We ran r2SCAN+rVV10 on the reaction Ru(cymene)(chd·H)* + H2 → RuH(cymene)* + chd·H2 on amorphous SiO2 at an OH density of 4.1 per nm² on which Ru(cymene)(chd) has bound as O-Ru(cymene)(chd·H)* by taking H from a surface O-H* (A = 1.45 nm² per cell) (remark: not checked against measurements; a higher saddle may lie on the way; a lower path may exist; a structure isn't fully relaxed; one patch of a glass that a learned potential made; the precursor's own reaction is doubtful; the slab has a lower form) and found that its barrier height measured from the adsorbed state is 1.41 eV and its ΔE_TS (vs. separated reactants) is 1.28 eV.
We ran transition-state theory on r2SCAN+rVV10 on the reaction GaMe3 → C3H8Ga* + H* (by C-H scission, on the surface's metal atoms; GaMe3 = trimethylgallium) at a full inhibitor layer of aniline (bound by aniline → C6H6N* + ½ H2; 4.5 per nm²) on bare TiN(100) slab (supercell area 1.78 nm², p_gas = 10 Pa) (remark: not checked against measurements; assumes that the H is carried off; from a constrained structure, not a true saddle; other bonds change too; with estimated vibrations) and found that its log10 of net reaction events per site per second at 150 °C, disregarding competing reactions is -18.3, its log10 of net reaction events per site per second at 250 °C, disregarding competing reactions is -15.2 and its log10 of net reaction events per site per second at 350 °C, disregarding competing reactions is -13.1.
We ran transition-state theory on r2SCAN+rVV10 on tetrakis(dimethylamido)hafnium adsorbed on a full inhibitor layer of pentanenitrile (bound by BuCN → C5H8N* + ½ H2; 2.5 per nm²) on clean Ru(0001) surface (A = 1.57 nm² per cell) (remark: not checked against measurements; with estimated vibrations) and found that its E_a(molecular desorption, 250 °C) in the Arrhenius rate law is 0.76 eV, its log10 of the prefactor of molecular desorption in s⁻¹ at 250 °C is 19.1, its log10 of the rate constant for non-dissociative desorption in s⁻¹ at 150 °C is 10.1, its log10 of the rate constant for non-dissociative desorption in s⁻¹ at 250 °C is 11.8 and its log10 of the rate constant for non-dissociative desorption in s⁻¹ at 350 °C is 13.0.
We ran HSE06-D3(BJ)//r2SCAN+rVV10 on the reaction O-H* + Hf(NEtMe)4 → O-Hf(NEtMe)3* + HNEtMe (Hf(NEtMe)4 = tetrakis(ethylmethylamido)hafnium) on hydroxylated monoclinic HfO2(-111), with 2.3 terminal OH and 2.3 bridging OH per nm² (1.31 nm² cell) (remark: r2SCAN+rVV10 missed its lab check on barriers) and found that its barrier height measured from the adsorbed state is 0.23 eV and its ΔE_TS (vs. separated reactants) is -2.40 eV.
We ran transition-state theory on optB88-vdW//r2SCAN+rVV10 on the reaction [C6H6N]* + Ir(MeCp)(chd) → MeCp* + [C6H6N]Ir(chd) (Ir(MeCp)(chd) = (1,3-cyclohexadiene)(methylcyclopentadienyl)iridium) at a full inhibitor layer of aniline (bound by aniline → C6H6N* + ½ H2; 5.4 per nm²) on clean Cu(111) surface (supercell area 1.48 nm², p_gas = 10 Pa) (remark: not checked against measurements; a surface atom is drawn up, over an unknown barrier; an inhibitor lifts off the surface, over an unknown barrier; from a constrained structure, not a true saddle; the final products' energy is unknown; with estimated vibrations) and found that its log10 of net reaction events per site per second at 150 °C, disregarding competing reactions is -30.2, its log10 of net reaction events per site per second at 250 °C, disregarding competing reactions is -24.5 and its log10 of net reaction events per site per second at 350 °C, disregarding competing reactions is -20.7.
When Hf(NO3)4 adsorbed on a full inhibitor layer of butanethiol (bound by BuSH → C4H9S* + ½ H2; 6.1 per nm²), less one molecule per cell, on clean W(110) surface (A = 1.48 nm² per cell) is calculated with rev-vdW-DF2//r2SCAN+rVV10 (remark: not checked against measurements; the adsorbed precursor is ionized, so this holds only at about one per cell; the reference layer relaxed to a lower form), the adsorption energy for molecular (undissociated) adsorption, negative if favorable is -1.00 eV.